DFT results

Crystal  System  Method  Remark  Combined desorption energy of the two volatile products [eV]
α-cristobalite SiO<sub>2</sub>(101) with 4.9 × 10¹⁴ NH<sub>2</sub> cm⁻²  etch step (*O)SiF3 + HF(g) + HF(g) → *OH + HF(g) + SiF4(g) (HF breaking the last Si-O back bond, with a second HF as the proton's relay; once the site has reacted with 2 HF), in-plane cell area of 1.63 nm²  HSE06-D3(BJ)//r²SCAN+rVV10  not checked against measurements; a better way to the gas may need less; the surface is metastable, as it has a lower form  1.01